Calculated properties

clean GaAs(110), strained by −3.0% in its plane, reaction PH3(g) → PH2* + H* (dissociative adsorption; PH2 goes to the Ga atom and H to the As atom) at two bonded surface atoms (bare Ga and bare As), 1.27 nm² cell; HSE06-D3(BJ)//r2SCAN+rVV10 (remark: not checked against measurements); adsorption energy before reaction (negative if bound): -0.94 eV; product energy referenced to the separated reactants: -0.61 eV
Ti(CH$_{3}$)$_{2}$ on the Si/Ti-terminated C54 TiSi$_{2}$(131) surface (a < b < c setting); r2SCAN+rVV10//rev-vdW-DF2 (remark: the same calculation in rev-vdW-DF2 missed its lab check); ΔE$_{f}$ (vs. Ti(s), CH$_{4}$(g), H$_{2}$(g)): -0.96 eV
aqueous [CrBr(H$_{2}$O)$_{5}$]²⁺ ion, quartet state, octahedral geometry; B3LYP-D4/C-PCM with no outer waters; r(O–H) for the most positive H: 0.975 angstrom; zero-point energy: 336.0 kJ/mol; Cr coordination number: 6
16-formula-unit anatase TiO$_{2}$ cell containing 1 substitutional Bi_Ti and 1 interstitial H_i, lowest-energy ordering among those searched, stress-free, space group Pm, ideal anatase axes with a ≤ b, single domain at 0 K, strain fixed; DFT-PBEsol (remark: the same calculation in r2SCAN+rVV10 missed its lab check); mean zero-frequency dielectric permittivity ε(0): 46.9; static κ along the a axis: 50.7; static dielectric constant along b: 61.4; static k value in the c direction: 28.4
amorphous form of InGaZnO$_{4}$, In atom (bonded to 5 O; to 6 O without the defect; 2.44 Å from the defect) at an O vacancy holding one H (charge -1; as H on metal; the missing O was bonded to 1 In, 1 Ga and 1 Zn; nearest metals Ga at 1.7 Å, Zn at 1.7 Å, In at 2.4 Å, Ga at 2.6 Å and In at 2.9 Å); DFT-r2SCAN (remark: not checked against measurements; a learned potential made the glass; it may ionize in a larger cell; metals trap two of the electrons, and in HSE06 such forms are almost never as stable as charge +1; without the cell's charged background, about 0.2 eV higher per unit of positive charge; with the core hole its sign may differ); initial-state chemical shift of the In 1s binding energy from its mean in the defect-free film: 0.35 eV; defect-induced initial-state shift in the In 1s binding energy of the same atom: 0.31 eV
gas-phase dissociative ionization e⁻ + AlCl2(NEt2) → AlCl2⁺ + NEt2 + 2 e⁻; CCSD(T)//ωB97X-D3(BJ) (remark: not checked against measurements); 0 K thermochemical threshold energy: 11.87 eV
aqueous Si–N hydrolysis (cluster: Si(CH$_{2}$SiH$_{3}$)(OH)$_{2}$-NHSiH$_{3}$, model for: SiCN, reagent: H2O, assisting species: NH$_{3}$), explicit solvation by 3 further H2O, 1 mol dm⁻³ etchant, by an associative mechanism; PBE0-D3(BJ)/SMD//B3LYP-D4 (remark: this method missed its lab check; ωB97M-V's Si-N barriers are far below those from measured etch rates); overall free-energy barrier ΔG‡ (25 °C, largest climb from the reactants or any earlier minimum): 67.8 kJ/mol; log10(k$_{Eyring}$/s⁻¹) per bond at 25 °C with 1 mol/L etchant: 0.9
β-Si3N4(0001) with 6.0 NH2 and 6.0 NH per nm², reaction N-H* + MoCl5 → N-MoCl4* + HCl (first ligand exchange), 1.50 nm² cell; HSE06-D3(BJ)//r2SCAN+rVV10 (remark: r2SCAN+rVV10 missed its lab check on barriers; a lower path may exist); E$_{act}$, greatest rise from an energy minimum to a first-order saddle point: 0.29 eV